Q: What does rev-vdW-DF2 give for hafnium diphosphide in P6/mmm, #191 (remark: doubtful: the cell is unstable against strain in DFT)?
A: The stiffness matrix element C11 is 103.6 GPa, the stiffness matrix element C12 is 163.7 GPa, the stiffness matrix element C13 is 93.81 GPa, the stiffness matrix element C33 is 174.9 GPa and the stiffness matrix element C44 is 3.15 GPa.